Relaxed structures from a DFT study of these cases:
- atomic H on the Si-terminated C49-TiSi2(021) surface; axes a < c < b, 1.2 H atoms/nm²
- subsurface interstitial H under the Si-terminated C49-TiSi2(021) surface; axes a < c < b, 1.2 H atoms/nm²
- inward diffusion of H at the Si-terminated C49-TiSi2(021) surface; axes a < c < b, 1.2 H atoms/nm²
- the transition state for diffusion of H into the Si-terminated C49-TiSi2(021) surface; axes a < c < b, 1.2 H atoms/nm²

They can include metastable forms, forms that only their symmetry keeps from distorting, and reference structures, such as a clean host or a free molecule. Many lattices were held, and may come from another functional. Learned potentials proposed many of the starting structures, and made any amorphous part.

A slab (1 H, 48 Si and 24 Ti atoms), relaxed in rev-vdW-DF2 with the first 24 atoms held:
73
Lattice="9.3262 0 0 -3.2944 8.7249 0 0 0 25.3" pbc="T T F"
Si 5.663 0.383 5.5
Si 7.674 3.291 5.5
Si 0.358 6.2 5.5
Si 3.088 2.163 5.871
Si 5.099 5.072 5.871
Si -2.217 7.98 5.871
Ti 8.273 0.728 6.526
Ti 0.958 3.636 6.526
Ti 2.968 6.545 6.526
Ti 5.544 2.615 6.798
Ti -1.771 5.523 6.798
Ti 0.239 8.431 6.798
Si 1.403 1.179 7.454
Si 3.414 4.087 7.454
Si 5.425 6.996 7.454
Si 6.144 0.051 7.824
Si 8.154 2.959 7.824
Si 0.839 5.868 7.824
Si 4.296 1.328 8.66
Si 6.307 4.237 8.66
Si -1.009 7.145 8.66
Si 9.037 0.2 9.031
Si 1.721 3.109 9.031
Si 3.732 6.017 9.031
Ti 6.914 1.667 9.704
Ti -0.402 4.576 9.703
Ti 1.609 7.484 9.704
Ti 2.173 0.645 10.007
Ti 4.186 3.556 10.007
Ti 6.195 6.463 10.01
Si 0.048 2.116 10.626
Si 2.058 5.024 10.626
Si 4.069 7.933 10.629
Si 4.779 0.995 10.99
Si 6.788 3.902 10.989
Si -0.526 6.813 10.989
Si 2.949 2.26 11.856
Si 4.966 5.161 11.872
Si -2.347 8.073 11.872
Si 7.671 1.146 12.224
Si 0.355 4.053 12.218
Si 2.364 6.961 12.224
Ti -1.766 5.519 12.848
Ti 5.548 2.61 12.855
Ti 0.245 8.43 12.855
Ti 0.813 1.591 13.137
Ti 2.82 4.494 13.137
Ti 4.836 7.402 13.129
Si 6.001 0.15 13.803
Si 8.015 3.071 13.807
Si 0.685 5.959 13.807
Si 3.439 1.921 14.185
Si 5.494 4.803 14.216
Si -1.826 7.705 14.216
Si 8.929 0.269 14.988
Si 1.601 3.191 14.997
Si 3.63 6.094 14.988
Si 6.293 2.132 15.448
Si 0.955 7.902 15.448
Si -1.057 5.029 15.485
Ti 2.096 0.688 16.015
Ti 4.118 3.613 16.015
Ti 6.121 6.514 16.009
Ti 3.464 8.351 16.246
Ti -0.558 2.529 16.26
Ti 1.458 5.446 16.26
Si 4.579 1.133 16.871
Si 6.675 3.982 17.044
Si -0.64 6.89 17.044
Si 9.133 0.13 17.312
Si 1.805 3.051 17.32
Si 3.831 5.952 17.312
H 5.559 0.457 17.888

A slab (1 H, 48 Si and 24 Ti atoms), relaxed in rev-vdW-DF2 with the first 24 atoms held:
73
Lattice="9.3262 0 0 -3.2944 8.7249 0 0 0 25.3" pbc="T T F"
Si 5.663 0.383 5.5
Si 7.674 3.291 5.5
Si 0.358 6.2 5.5
Si 3.088 2.163 5.871
Si 5.099 5.072 5.871
Si -2.217 7.98 5.871
Ti 8.273 0.728 6.526
Ti 0.958 3.636 6.526
Ti 2.968 6.545 6.526
Ti 5.544 2.615 6.798
Ti -1.771 5.523 6.798
Ti 0.239 8.431 6.798
Si 1.403 1.179 7.454
Si 3.414 4.087 7.454
Si 5.425 6.996 7.454
Si 6.144 0.051 7.824
Si 8.154 2.959 7.824
Si 0.839 5.868 7.824
Si 4.296 1.328 8.66
Si 6.307 4.237 8.66
Si -1.009 7.145 8.66
Si 9.037 0.2 9.031
Si 1.721 3.109 9.031
Si 3.732 6.017 9.031
Ti 6.919 1.666 9.702
Ti -0.401 4.576 9.702
Ti 1.61 7.482 9.707
Ti 2.177 0.648 10.007
Ti 4.183 3.552 10.015
Ti 6.194 6.46 10.01
Si 0.052 2.113 10.629
Si 2.06 5.023 10.63
Si 4.073 7.932 10.631
Si 4.784 1 10.982
Si 6.789 3.901 10.983
Si -0.538 6.819 10.979
Si 2.968 2.246 11.896
Si 4.971 5.155 11.892
Si -2.355 8.078 11.868
Si 7.678 1.143 12.225
Si 0.344 4.049 12.207
Si 2.369 6.958 12.228
Ti 5.567 2.605 12.847
Ti -1.771 5.514 12.837
Ti 0.246 8.443 12.831
Ti 0.818 1.583 13.14
Ti 4.841 7.402 13.137
Ti 2.806 4.482 13.156
Si 6.011 0.148 13.817
Si 8.024 3.057 13.826
Si 0.605 6.065 13.764
Si 5.539 4.76 14.238
Si -1.821 7.701 14.207
Si 3.566 1.839 14.25
H 1.441 4.667 14.463
Si 8.95 0.258 14.999
Si 3.693 6.06 15.008
Si 1.701 3.022 15.076
Si 6.3 2.09 15.492
Si -1.054 5.002 15.495
Si 0.999 7.904 15.486
Ti 2.141 0.625 16.047
Ti 4.16 3.57 16.042
Ti 6.148 6.493 16.021
Ti 1.484 5.397 16.188
Ti -0.521 2.514 16.269
Ti 3.496 8.318 16.259
Si -0.589 6.856 17.04
Si 4.708 1.038 17.051
Si 6.695 3.941 17.061
Si 9.157 0.106 17.321
Si 3.844 5.919 17.33
Si 1.856 3.039 17.382

A slab (1 H, 48 Si and 24 Ti atoms), relaxed in rev-vdW-DF2 with the first 24 atoms held:
73
Lattice="9.3262 0 0 -3.2944 8.7249 0 0 0 25.3" pbc="T T F"
Si 5.663 0.383 5.5
Si 7.674 3.291 5.5
Si 0.358 6.2 5.5
Si 3.088 2.163 5.871
Si 5.099 5.072 5.871
Si -2.217 7.98 5.871
Ti 8.273 0.728 6.526
Ti 0.958 3.636 6.526
Ti 2.968 6.545 6.526
Ti 5.544 2.615 6.798
Ti -1.771 5.523 6.798
Ti 0.239 8.431 6.798
Si 1.403 1.179 7.454
Si 3.414 4.087 7.454
Si 5.425 6.996 7.454
Si 6.144 0.051 7.824
Si 8.154 2.959 7.824
Si 0.839 5.868 7.824
Si 4.296 1.328 8.66
Si 6.307 4.237 8.66
Si -1.009 7.145 8.66
Si 9.037 0.2 9.031
Si 1.721 3.109 9.031
Si 3.732 6.017 9.031
Ti 6.915 1.667 9.699
Ti -0.401 4.575 9.702
Ti 1.61 7.483 9.701
Ti 2.176 0.647 10.009
Ti 4.185 3.554 10.014
Ti 6.195 6.46 10.008
Si 0.049 2.116 10.627
Si 2.056 5.026 10.629
Si 4.07 7.931 10.627
Si 4.781 0.994 10.984
Si 6.791 3.901 10.984
Si -0.525 6.81 10.983
Si 2.967 2.248 11.886
Si 4.977 5.155 11.886
Si -2.341 8.066 11.871
Si 7.672 1.144 12.222
Si 0.353 4.052 12.225
Si 2.365 6.964 12.223
Ti 5.558 2.605 12.846
Ti -1.762 5.515 12.842
Ti 0.25 8.425 12.842
Ti 0.812 1.578 13.123
Ti 2.82 4.498 13.144
Ti 4.842 7.407 13.124
Si 6.002 0.152 13.819
Si 8.009 3.056 13.82
Si 0.672 5.982 13.807
Si 3.524 1.857 14.232
Si 5.538 4.773 14.232
Si -1.806 7.696 14.216
Si 8.953 0.258 14.996
Si 1.597 3.084 15.003
H 2.732 4.543 15.045
Si 3.708 6.14 15
Si 6.288 2.1 15.488
Si -1.037 5.011 15.486
Si 0.977 7.924 15.483
Ti 2.127 0.673 16.022
Ti 4.155 3.575 16.032
Ti 6.153 6.498 16.022
Ti 1.481 5.424 16.222
Ti -0.544 2.52 16.268
Ti 3.482 8.343 16.267
Si -0.606 6.868 17.05
Si 4.693 1.059 17.053
Si 6.697 3.959 17.054
Si 9.157 0.116 17.32
Si 1.837 3.021 17.338
Si 3.853 5.938 17.336

A slab (1 H, 48 Si and 24 Ti atoms), relaxed in rev-vdW-DF2 with the first 24 atoms held:
73
Lattice="9.3262 0 0 -3.2944 8.7249 0 0 0 25.3" pbc="T T F"
Si 5.663 0.383 5.5
Si 7.674 3.291 5.5
Si 0.358 6.2 5.5
Si 3.088 2.163 5.871
Si 5.099 5.072 5.871
Si -2.217 7.98 5.871
Ti 8.273 0.728 6.526
Ti 0.958 3.636 6.526
Ti 2.968 6.545 6.526
Ti 5.544 2.615 6.798
Ti -1.771 5.523 6.798
Ti 0.239 8.431 6.798
Si 1.403 1.179 7.454
Si 3.414 4.087 7.454
Si 5.425 6.996 7.454
Si 6.144 0.051 7.824
Si 8.154 2.959 7.824
Si 0.839 5.868 7.824
Si 4.296 1.328 8.66
Si 6.307 4.237 8.66
Si -1.009 7.145 8.66
Si 9.037 0.2 9.031
Si 1.721 3.109 9.031
Si 3.732 6.017 9.031
Ti 6.912 1.669 9.7
Ti -0.401 4.578 9.703
Ti 1.609 7.485 9.705
Ti 2.175 0.646 10.011
Ti 4.184 3.557 10.006
Ti 6.196 6.463 10.011
Si 0.049 2.119 10.628
Si 2.06 5.028 10.632
Si 4.065 7.922 10.624
Si 4.779 0.998 10.988
Si 6.789 3.906 10.989
Si -0.522 6.815 10.99
Si 2.958 2.26 11.87
Si 4.961 5.17 11.866
Si -2.342 8.068 11.892
Si 7.668 1.117 12.191
Si 0.367 4.057 12.22
Si 2.353 6.956 12.237
Ti 5.557 2.617 12.845
Ti -1.765 5.512 12.85
Ti 0.245 8.433 12.852
Ti 0.813 1.595 13.136
Ti 2.834 4.5 13.138
Ti 4.829 7.409 13.139
Si 6.002 0.165 13.813
Si 8.005 2.961 13.796
Si 0.695 5.981 13.848
Si 3.488 1.907 14.21
Si 5.466 4.83 14.21
Si -1.8 7.685 14.246
H -1.258 4.57 14.316
Si 8.959 0.265 15.007
Si 1.616 3.198 14.995
Si 3.621 6.103 15.005
Si 6.3 2.125 15.455
Si 0.989 7.943 15.455
Ti 2.129 0.715 16.005
Ti 4.126 3.603 16.014
Si -1.046 5.11 16.012
Ti 6.104 6.53 16.051
Ti -0.528 2.507 16.309
Ti 1.49 5.458 16.289
Ti 3.48 8.36 16.266
Si 4.68 1.091 17.022
Si 6.58 3.864 17.131
Si -0.533 7.128 17.181
Si 9.156 0.116 17.332
Si 1.855 3.041 17.313
Si 3.854 5.96 17.33

A slab (1 H, 48 Si and 24 Ti atoms), relaxed in rev-vdW-DF2 with the first 24 atoms held:
73
Lattice="9.3262 0 0 -3.2944 8.7249 0 0 0 25.3" pbc="T T F"
Si 5.663 0.383 5.5
Si 7.674 3.291 5.5
Si 0.358 6.2 5.5
Si 3.088 2.163 5.871
Si 5.099 5.072 5.871
Si -2.217 7.98 5.871
Ti 8.273 0.728 6.526
Ti 0.958 3.636 6.526
Ti 2.968 6.545 6.526
Ti 5.544 2.615 6.798
Ti -1.771 5.523 6.798
Ti 0.239 8.431 6.798
Si 1.403 1.179 7.454
Si 3.414 4.087 7.454
Si 5.425 6.996 7.454
Si 6.144 0.051 7.824
Si 8.154 2.959 7.824
Si 0.839 5.868 7.824
Si 4.296 1.328 8.66
Si 6.307 4.237 8.66
Si -1.009 7.145 8.66
Si 9.037 0.2 9.031
Si 1.721 3.109 9.031
Si 3.732 6.017 9.031
Ti 6.916 1.666 9.705
Ti -0.402 4.573 9.7
Ti 1.612 7.485 9.7
Ti 2.175 0.645 10.01
Ti 4.185 3.555 10.015
Ti 6.196 6.462 10.01
Si 0.049 2.115 10.631
Si 2.056 5.026 10.623
Si 4.071 7.932 10.63
Si 4.779 0.998 10.985
Si 6.787 3.901 10.986
Si -0.524 6.81 10.978
Si 2.954 2.244 11.879
Si 4.976 5.169 11.878
Si -2.342 8.067 11.878
Si 7.675 1.141 12.231
Si 0.354 4.05 12.223
Si 2.369 6.963 12.223
Ti -1.746 5.517 12.832
Ti 0.254 8.409 12.833
Ti 5.548 2.612 12.866
Ti 0.817 1.585 13.138
Ti 2.809 4.506 13.124
Ti 4.838 7.401 13.138
Si 6.005 0.146 13.825
Si 8.016 3.056 13.825
Si 0.691 5.97 13.82
H 4.251 3.506 14.047
Si -1.806 7.696 14.226
Si 3.487 1.76 14.255
Si 5.614 4.842 14.253
Si 8.952 0.259 15.002
Si 1.633 3.155 14.992
Si 3.656 6.083 14.992
Si 6.299 2.092 15.515
Si -1.027 5.016 15.494
Si 0.977 7.914 15.495
Ti 4.144 3.583 15.962
Ti 6.146 6.515 16.05
Ti 2.107 0.674 16.05
Ti -0.528 2.521 16.265
Ti 1.484 5.421 16.252
Ti 3.486 8.329 16.265
Si 4.679 1.051 17.058
Si 6.701 3.977 17.057
Si -0.606 6.865 17.064
Si 9.146 0.124 17.329
Si 1.852 3.037 17.316
Si 3.845 5.919 17.316

A slab (1 H, 48 Si and 24 Ti atoms), relaxed in rev-vdW-DF2 with the first 24 atoms held:
73
Lattice="9.3262 0 0 -3.2944 8.7249 0 0 0 25.3" pbc="T T F"
Si 5.663 0.383 5.5
Si 7.674 3.291 5.5
Si 0.358 6.2 5.5
Si 3.088 2.163 5.871
Si 5.099 5.072 5.871
Si -2.217 7.98 5.871
Ti 8.273 0.728 6.526
Ti 0.958 3.636 6.526
Ti 2.968 6.545 6.526
Ti 5.544 2.615 6.798
Ti -1.771 5.523 6.798
Ti 0.239 8.431 6.798
Si 1.403 1.179 7.454
Si 3.414 4.087 7.454
Si 5.425 6.996 7.454
Si 6.144 0.051 7.824
Si 8.154 2.959 7.824
Si 0.839 5.868 7.824
Si 4.296 1.328 8.66
Si 6.307 4.237 8.66
Si -1.009 7.145 8.66
Si 9.037 0.2 9.031
Si 1.721 3.109 9.031
Si 3.732 6.017 9.031
Ti 6.907 1.672 9.695
Ti -0.4 4.566 9.698
Ti 1.618 7.486 9.698
Ti 2.168 0.641 10.019
Ti 4.181 3.557 10.012
Ti 6.198 6.47 10.019
Si 0.045 2.129 10.614
Si 2.061 5.022 10.634
Si 4.056 7.931 10.614
Si 4.76 1.004 10.984
Si 6.774 3.918 10.984
Si -0.462 6.767 10.984
Si 2.948 2.257 11.882
Si 4.962 5.17 11.882
Si -2.233 7.991 11.91
Si 7.55 1.228 12.175
Si 0.354 4.052 12.232
Si 2.366 6.962 12.232
H 8.936 0.27 12.457
Ti 5.522 2.63 12.855
Ti -1.761 5.513 12.853
Ti 0.252 8.425 12.853
Ti 0.797 1.578 13.132
Ti 2.817 4.5 13.139
Ti 4.837 7.422 13.132
Si 5.991 0.161 13.83
Si 7.998 3.063 13.83
Si 0.697 5.965 13.829
Si 3.491 1.88 14.23
Si 5.506 4.795 14.23
Si -1.744 7.654 14.286
Si 8.991 0.232 15.039
Si 1.626 3.167 15
Si 3.643 6.085 15
Si 6.271 2.112 15.497
Si -1.034 5.012 15.51
Si 0.978 7.922 15.509
Ti 2.127 0.691 16.035
Ti 4.119 3.6 16.016
Ti 6.136 6.491 16.035
Ti -0.543 2.515 16.264
Ti 1.474 5.429 16.265
Ti 3.487 8.345 16.264
Si 4.681 1.064 17.058
Si 6.69 3.97 17.058
Si -0.619 6.876 17.068
Si 1.83 3.033 17.324
Si 3.84 5.942 17.324
Si 9.152 0.121 17.353

A slab (1 H, 48 Si and 24 Ti atoms), relaxed in rev-vdW-DF2 with the first 24 atoms held:
73
Lattice="9.3262 0 0 -3.2944 8.7249 0 0 0 25.3" pbc="T T F"
Si 5.663 0.383 5.5
Si 7.674 3.291 5.5
Si 0.358 6.2 5.5
Si 3.088 2.163 5.871
Si 5.099 5.072 5.871
Si -2.217 7.98 5.871
Ti 8.273 0.728 6.526
Ti 0.958 3.636 6.526
Ti 2.968 6.545 6.526
Ti 5.544 2.615 6.798
Ti -1.771 5.523 6.798
Ti 0.239 8.431 6.798
Si 1.403 1.179 7.454
Si 3.414 4.087 7.454
Si 5.425 6.996 7.454
Si 6.144 0.051 7.824
Si 8.154 2.959 7.824
Si 0.839 5.868 7.824
Si 4.296 1.328 8.66
Si 6.307 4.237 8.66
Si -1.009 7.145 8.66
Si 9.037 0.2 9.031
Si 1.721 3.109 9.031
Si 3.732 6.017 9.031
Ti 6.92 1.668 9.706
Ti -0.409 4.581 9.684
Ti 1.611 7.478 9.706
Ti 2.177 0.649 10.013
Ti 4.183 3.551 10.013
Ti 6.193 6.465 10.013
Si 0.053 2.117 10.633
Si 2.059 5.02 10.633
Si 4.071 7.931 10.635
Si 4.796 0.982 10.987
Si 6.776 3.908 10.983
Si -0.536 6.822 10.983
Si 3.002 2.223 11.904
Si 4.961 5.159 11.884
Si -2.347 8.078 11.884
Si 0.262 4.117 12.147
Si 7.675 1.143 12.231
Si 2.368 6.958 12.231
Ti 5.562 2.605 12.851
Ti -1.774 5.524 12.851
Ti 0.255 8.418 12.852
Ti 4.834 7.403 13.14
Ti 0.818 1.611 13.153
Ti 2.803 4.482 13.153
H 1.229 3.449 13.429
Si 6.007 0.145 13.827
Si 7.983 3.06 13.83
Si 0.684 5.992 13.83
Si 5.514 4.782 14.227
Si -1.8 7.694 14.227
Si 3.568 1.831 14.267
Si 8.957 0.257 15
Si 3.65 6.071 15.001
Si 1.731 3.102 15.132
Si 6.294 2.097 15.509
Si -1.027 5.008 15.493
Si 0.988 7.912 15.509
Ti 2.128 0.661 16.032
Ti 4.154 3.592 16.032
Ti 6.146 6.496 16.016
Ti -0.519 2.518 16.263
Ti 1.482 5.413 16.263
Ti 3.495 8.329 16.269
Si 4.692 1.054 17.067
Si 6.709 3.964 17.056
Si -0.612 6.865 17.057
Si 9.161 0.115 17.323
Si 3.855 5.93 17.323
Si 1.853 3.017 17.434

A slab (1 H, 48 Si and 24 Ti atoms), relaxed in rev-vdW-DF2 with the first 24 atoms held:
73
Lattice="9.3262 0 0 -3.2944 8.7249 0 0 0 25.3" pbc="T T F"
Si 5.663 0.383 5.5
Si 7.674 3.291 5.5
Si 0.358 6.2 5.5
Si 3.088 2.163 5.871
Si 5.099 5.072 5.871
Si -2.217 7.98 5.871
Ti 8.273 0.728 6.526
Ti 0.958 3.636 6.526
Ti 2.968 6.545 6.526
Ti 5.544 2.615 6.798
Ti -1.771 5.523 6.798
Ti 0.239 8.431 6.798
Si 1.403 1.179 7.454
Si 3.414 4.087 7.454
Si 5.425 6.996 7.454
Si 6.144 0.051 7.824
Si 8.154 2.959 7.824
Si 0.839 5.868 7.824
Si 4.296 1.328 8.66
Si 6.307 4.237 8.66
Si -1.009 7.145 8.66
Si 9.037 0.2 9.031
Si 1.721 3.109 9.031
Si 3.732 6.017 9.031
Ti 6.916 1.668 9.702
Ti -0.398 4.573 9.704
Ti 1.61 7.482 9.702
Ti 2.179 0.65 10
Ti 4.183 3.548 10
Ti 6.191 6.465 10.025
Si 0.051 2.117 10.634
Si 2.059 5.021 10.634
Si 4.055 7.943 10.625
Si 4.781 0.993 10.987
Si 6.8 3.89 10.99
Si -0.51 6.806 10.99
Si 2.963 2.249 11.882
Si 4.916 5.086 11.882
Si -2.295 8.145 11.882
H 6.117 6.516 11.968
Si 7.675 1.144 12.229
Si 0.362 4.048 12.231
Si 2.367 6.957 12.229
Ti 5.562 2.603 12.851
Ti -1.74 5.501 12.863
Ti 0.257 8.418 12.851
Ti 0.813 1.598 13.149
Ti 2.813 4.491 13.149
Ti 4.839 7.4 13.123
Si 6.002 0.149 13.824
Si 8.015 3.052 13.832
Si 0.703 5.964 13.832
Si 3.504 1.875 14.225
Si 5.53 4.763 14.243
Si -1.775 7.685 14.244
Si 8.967 0.247 15
Si 1.644 3.161 15.012
Si 3.661 6.066 15
Si 6.29 2.097 15.499
Si -1.023 5.005 15.508
Si 0.986 7.916 15.501
Ti 2.129 0.681 16.022
Ti 4.137 3.584 16.021
Ti 6.15 6.494 16.015
Ti -0.527 2.508 16.271
Ti 1.487 5.424 16.271
Ti 3.497 8.328 16.262
Si 4.696 1.052 17.056
Si 6.7 3.96 17.055
Si -0.612 6.874 17.056
Si 9.16 0.111 17.323
Si 1.847 3.021 17.332
Si 3.859 5.932 17.323

A slab (1 H, 48 Si and 24 Ti atoms), relaxed in rev-vdW-DF2 with the first 24 atoms held:
73
Lattice="9.3262 0 0 -3.2944 8.7249 0 0 0 25.3" pbc="T T F"
Si 5.663 0.383 5.5
Si 7.674 3.291 5.5
Si 0.358 6.2 5.5
Si 3.088 2.163 5.871
Si 5.099 5.072 5.871
Si -2.217 7.98 5.871
Ti 8.273 0.728 6.526
Ti 0.958 3.636 6.526
Ti 2.968 6.545 6.526
Ti 5.544 2.615 6.798
Ti -1.771 5.523 6.798
Ti 0.239 8.431 6.798
Si 1.403 1.179 7.454
Si 3.414 4.087 7.454
Si 5.425 6.996 7.454
Si 6.144 0.051 7.824
Si 8.154 2.959 7.824
Si 0.839 5.868 7.824
Si 4.296 1.328 8.66
Si 6.307 4.237 8.66
Si -1.009 7.145 8.66
Si 9.037 0.2 9.031
Si 1.721 3.109 9.031
Si 3.732 6.017 9.031
Ti 6.907 1.663 9.704
Ti -0.4 4.576 9.7
Ti 1.612 7.482 9.709
Ti 2.175 0.65 10.014
Ti 4.19 3.555 9.999
Ti 6.198 6.461 10.007
Si 0.042 2.119 10.623
Si 2.06 5.017 10.631
Si 4.073 7.93 10.631
Si 4.757 0.999 10.991
Si 6.792 3.9 10.984
Si -0.525 6.811 10.986
Si 2.963 2.294 11.893
Si 4.972 5.156 11.874
Si -2.347 8.056 11.878
Si 7.666 1.138 12.218
Si 0.352 4.053 12.225
Si 2.382 6.952 12.225
Ti 5.56 2.601 12.845
Ti -1.763 5.51 12.839
Ti 0.254 8.413 12.869
Ti 0.778 1.584 13.116
Ti 2.831 4.502 13.145
Ti 4.844 7.392 13.14
H 2.558 1.153 13.31
Si 6.034 0.126 13.825
Si 8.006 3.068 13.82
Si 0.703 5.954 13.82
Si 5.509 4.788 14.221
Si -1.798 7.651 14.241
Si 3.81 1.763 14.463
Si 8.978 0.241 15
Si 1.739 3.097 14.987
Si 3.659 6.075 15.008
Si 6.317 2.104 15.524
Si -1.016 4.997 15.474
Si 1 7.895 15.533
Ti 6.155 6.485 16.029
Ti 2.13 0.657 16.055
Ti 4.161 3.629 16.087
Ti -0.501 2.513 16.243
Ti 1.49 5.393 16.249
Ti 3.506 8.332 16.256
Si 4.707 1.051 17.088
Si 6.735 3.968 17.062
Si -0.614 6.843 17.055
Si 9.162 0.118 17.327
Si 1.834 3.026 17.327
Si 3.853 5.948 17.336

A slab (1 H, 48 Si and 24 Ti atoms), relaxed in rev-vdW-DF2 with the first 24 atoms held:
73
Lattice="9.3262 0 0 -3.2944 8.7249 0 0 0 25.3" pbc="T T F"
Si 5.663 0.383 5.5
Si 7.674 3.291 5.5
Si 0.358 6.2 5.5
Si 3.088 2.163 5.871
Si 5.099 5.072 5.871
Si -2.217 7.98 5.871
Ti 8.273 0.728 6.526
Ti 0.958 3.636 6.526
Ti 2.968 6.545 6.526
Ti 5.544 2.615 6.798
Ti -1.771 5.523 6.798
Ti 0.239 8.431 6.798
Si 1.403 1.179 7.454
Si 3.414 4.087 7.454
Si 5.425 6.996 7.454
Si 6.144 0.051 7.824
Si 8.154 2.959 7.824
Si 0.839 5.868 7.824
Si 4.296 1.328 8.66
Si 6.307 4.237 8.66
Si -1.009 7.145 8.66
Si 9.037 0.2 9.031
Si 1.721 3.109 9.031
Si 3.732 6.017 9.031
Ti 6.915 1.667 9.703
Ti -0.401 4.579 9.706
Ti 1.606 7.483 9.706
Ti 2.178 0.652 10
Ti 4.186 3.554 10.012
Ti 6.191 6.456 10
Si 0.047 2.121 10.627
Si 2.06 5.023 10.636
Si 4.064 7.932 10.627
Si 4.779 0.991 10.99
Si 6.792 3.904 10.99
Si -0.532 6.816 10.991
Si -2.385 8.096 11.804
Si 2.962 2.249 11.881
Si 4.974 5.16 11.881
Si 7.666 1.148 12.223
Si 0.357 4.055 12.23
Si 2.365 6.958 12.23
Ti 5.556 2.607 12.85
Ti -1.759 5.526 12.86
Ti 0.241 8.419 12.86
Ti 0.81 1.586 13.131
Ti 2.828 4.492 13.14
Ti 4.834 7.407 13.131
Si 5.995 0.15 13.824
Si 8.009 3.063 13.824
Si 0.691 5.97 13.83
Si -1.911 7.769 14.104
Si 3.506 1.872 14.225
Si 5.519 4.783 14.225
Si 8.898 0.296 14.988
Si 1.642 3.154 14.99
Si 3.661 6.075 14.99
Si 6.283 2.104 15.483
Si -1.003 4.995 15.503
Si 1.005 7.899 15.502
Ti 2.115 0.647 16.001
Ti 4.143 3.583 16.015
Ti 6.173 6.518 16.001
H -1.465 7.46 16.012
Ti 1.518 5.398 16.243
Ti -0.529 2.527 16.267
Ti 3.481 8.328 16.267
Si 4.679 1.056 17.051
Si 6.697 3.974 17.051
Si -0.501 6.794 17.238
Si 9.133 0.134 17.318
Si 1.854 3.002 17.314
Si 3.879 5.93 17.314

A slab (1 H, 48 Si and 24 Ti atoms), relaxed in rev-vdW-DF2 with the first 24 atoms held:
73
Lattice="9.3262 0 0 -3.2944 8.7249 0 0 0 25.3" pbc="T T F"
Si 5.663 0.383 5.5
Si 7.674 3.291 5.5
Si 0.358 6.2 5.5
Si 3.088 2.163 5.871
Si 5.099 5.072 5.871
Si -2.217 7.98 5.871
Ti 8.273 0.728 6.526
Ti 0.958 3.636 6.526
Ti 2.968 6.545 6.526
Ti 5.544 2.615 6.798
Ti -1.771 5.523 6.798
Ti 0.239 8.431 6.798
Si 1.403 1.179 7.454
Si 3.414 4.087 7.454
Si 5.425 6.996 7.454
Si 6.144 0.051 7.824
Si 8.154 2.959 7.824
Si 0.839 5.868 7.824
Si 4.296 1.328 8.66
Si 6.307 4.237 8.66
Si -1.009 7.145 8.66
Si 9.037 0.2 9.031
Si 1.721 3.109 9.031
Si 3.732 6.017 9.031
Ti 6.914 1.667 9.7
Ti -0.4 4.575 9.702
Ti 1.61 7.483 9.702
Ti 2.175 0.646 10.008
Ti 4.185 3.555 10.009
Ti 6.195 6.462 10.008
Si 0.049 2.116 10.63
Si 2.061 5.023 10.635
Si 4.069 7.932 10.63
Si 4.778 0.996 10.985
Si 6.788 3.903 10.985
Si -0.525 6.81 10.986
Si 2.958 2.255 11.878
Si 4.968 5.161 11.879
Si -2.348 8.069 11.871
Si 7.67 1.145 12.222
Si 0.357 4.052 12.228
Si 2.366 6.96 12.228
Ti 5.548 2.612 12.842
Ti -1.763 5.516 12.843
Ti 0.247 8.426 12.841
Ti 0.813 1.586 13.134
Ti 2.824 4.497 13.148
Ti 4.833 7.404 13.135
Si 5.993 0.159 13.808
Si 8.002 3.061 13.81
Si 0.693 5.967 13.819
Si 3.495 1.88 14.22
Si 5.507 4.791 14.221
Si -1.81 7.696 14.206
Si 8.952 0.255 14.987
Si 1.626 3.157 15.006
Si 3.654 6.093 15.008
Si 6.262 2.121 15.473
Si -1.037 5.01 15.479
Si 0.976 7.924 15.47
Ti 2.124 0.663 16.007
Ti 4.119 3.598 16.027
Ti 6.163 6.497 16.017
Ti -0.561 2.517 16.239
Ti 3.473 8.362 16.235
Ti 1.489 5.419 16.258
Si 4.684 1.066 17.038
Si 6.692 3.963 17.046
Si -0.595 6.861 17.037
Si 9.153 0.123 17.312
Si 1.772 2.918 17.345
H 2.971 4.583 17.39
Si 3.947 6.062 17.365

A slab (1 H, 48 Si and 24 Ti atoms), relaxed in rev-vdW-DF2 with the first 24 atoms held:
73
Lattice="9.3262 0 0 -3.2944 8.7249 0 0 0 25.3" pbc="T T F"
Si 5.663 0.383 5.5
Si 7.674 3.291 5.5
Si 0.358 6.2 5.5
Si 3.088 2.163 5.871
Si 5.099 5.072 5.871
Si -2.217 7.98 5.871
Ti 8.273 0.728 6.526
Ti 0.958 3.636 6.526
Ti 2.968 6.545 6.526
Ti 5.544 2.615 6.798
Ti -1.771 5.523 6.798
Ti 0.239 8.431 6.798
Si 1.403 1.179 7.454
Si 3.414 4.087 7.454
Si 5.425 6.996 7.454
Si 6.144 0.051 7.824
Si 8.154 2.959 7.824
Si 0.839 5.868 7.824
Si 4.296 1.328 8.66
Si 6.307 4.237 8.66
Si -1.009 7.145 8.66
Si 9.037 0.2 9.031
Si 1.721 3.109 9.031
Si 3.732 6.017 9.031
Ti 6.913 1.668 9.7
Ti -0.4 4.575 9.703
Ti 1.609 7.484 9.702
Ti 2.175 0.646 10.008
Ti 4.185 3.554 10.008
Ti 6.195 6.462 10.01
Si 0.049 2.115 10.629
Si 2.058 5.023 10.631
Si 4.067 7.933 10.631
Si 4.777 0.996 10.986
Si 6.79 3.903 10.986
Si -0.528 6.81 10.986
Si 2.954 2.257 11.87
Si 4.971 5.161 11.881
Si -2.348 8.068 11.879
Si 7.678 1.143 12.219
Si 0.355 4.053 12.223
Si 2.367 6.957 12.221
Ti 5.555 2.606 12.845
Ti -1.76 5.515 12.845
Ti 0.247 8.425 12.846
Ti 0.813 1.588 13.139
Ti 2.824 4.495 13.139
Ti 4.829 7.407 13.138
Si 5.995 0.144 13.807
Si 8.008 3.061 13.817
Si 0.685 5.965 13.825
Si 3.492 1.887 14.207
Si 5.514 4.787 14.224
Si -1.812 7.691 14.222
Si 8.961 0.254 15.009
Si 1.632 3.179 14.996
Si 3.651 6.069 15.007
Si 6.28 2.075 15.449
Si 1.011 7.929 15.433
Si -1.024 5.002 15.45
Ti 2.143 0.675 16.006
Ti 4.14 3.583 16.015
Ti 6.167 6.485 16.059
Ti -0.532 2.516 16.271
Ti 1.465 5.438 16.284
Ti 3.506 8.326 16.263
Si 4.685 1.034 17.034
Si 6.665 3.895 17.009
Si -0.645 6.912 17.061
Si 9.196 0.135 17.333
Si 1.841 3.033 17.312
Si 3.849 5.928 17.331
H -2.053 6.249 17.661
